Computed values

## HfTa2Fe9 (R-3m)
r²SCAN results
quadrupole coupling size (Ta): 463 MHz
highest NQR line (Ta): 99.3 MHz

## MgZnMnF$_{6}$ (P-31c, #163)
r²SCAN+U results
quadrupole coupling size (Zn): 4.67 MHz
highest NQR line (Zn): 1.40 MHz
field gradient Vzz (Mn): 0.27 ×10²¹ V/m²
field gradient's asymmetry (Mn): 0.00
quadrupole coupling size (Mn): 2.15 MHz
highest NQR line (Mn): 0.645 MHz

## In$_{2}$GaTe$_{4}$ (I-42m, #121)
r²SCAN+rVV10 results
quadrupole coupling size (Ga): 21.3 MHz
highest NQR line (Ga): 10.6 MHz
field gradient Vzz (Te): -26.6 ×10²¹ V/m²
field gradient's asymmetry (Te): 0.40

## BaAg$_{3}$Ge (I4mm, #107)
r²SCAN results
quadrupole coupling size (Ge): 20.9 MHz
highest NQR line (Ge): 3.48 MHz

## CaPt$_{2}$InSn (P2$_{1}$/m, #11)
r²SCAN results
quadrupole coupling size (In): 36.5 MHz
highest NQR line (In): 5.73 MHz
field gradient Vzz (Sn): -5.96 ×10²¹ V/m²
field gradient's asymmetry (Sn): 0.75

## Ba$_{2}$ZnCl$_{6}$ (P2$_{1}$/c, #14)
r²SCAN+rVV10 results
quadrupole coupling size (Zn): 9.10 MHz
highest NQR line (Zn): 2.42 MHz

## CsKSnF$_{6}$ (P312, #149)
r²SCAN results
quadrupole coupling size (K): 3.51 MHz
highest NQR line (K): 1.75 MHz
field gradient Vzz (Sn): 1.79 ×10²¹ V/m²
field gradient's asymmetry (Sn): 0.00
field gradient Vzz (F): 10.8 ×10²¹ V/m²
field gradient's asymmetry (F): 0.05

## FeWO$_{4}$Cl (P4/nmm, #129)
r²SCAN+U+rVV10 results
quadrupole coupling size (O): 2.61 MHz
highest NQR line (O): 0.773 MHz
field gradient Vzz (Cl): 13.2 ×10²¹ V/m²
field gradient's asymmetry (Cl): 0.00
quadrupole coupling size (Cl): 26.1 MHz
highest NQR line (Cl): 13.1 MHz

## TiMoGe$_{4}$ (Cmmm, #65)
r²SCAN results
quadrupole coupling size (Mo): 0.781 MHz
highest NQR line (Mo): 0.226 MHz

## Ba(NH$_{3}$)(BH$_{4}$)$_{2}$ (Pnma, #62)
r²SCAN results
quadrupole coupling size (N): 3.61 MHz
highest NQR line (N): 2.73 MHz

## strontium cobalt molybdenum oxide (Sr2CoMoO6) (P-1, #2)
r²SCAN+U results
quadrupole coupling size (Co): 104 MHz
highest NQR line (Co): 22.1 MHz
field gradient Vzz (Mo): 0.90 ×10²¹ V/m²
field gradient's asymmetry (Mo): 0.19
quadrupole coupling size (Mo): 0.480 MHz
highest NQR line (Mo): 0.143 MHz

## InGaNpCl$_{6}$ (P4$_{2}$nm, #102)
r²SCAN+U results
quadrupole coupling size (Ga): 7.49 MHz
highest NQR line (Ga): 4.17 MHz

## La$_{2}$Pd$_{4}$Sn$_{3}$Bi (P-4m2, #115)
r²SCAN results
quadrupole coupling size (Bi): 414 MHz
highest NQR line (Bi): 69.0 MHz

## SrLa$_{2}$ZrO$_{6}$ (R3, #146)
r²SCAN results
quadrupole coupling size (Zr): 13.5 MHz
highest NQR line (Zr): 4.05 MHz

## ScMg$_{4}$Zr (Pmmm, #47)
r²SCAN results
quadrupole coupling size (Zr): 23.9 MHz
highest NQR line (Zr): 7.13 MHz

## Cs$_{2}$TlNiOF$_{5}$ (I4mm, #107)
r²SCAN+U results
quadrupole coupling size (O): 13.1 MHz
highest NQR line (O): 3.92 MHz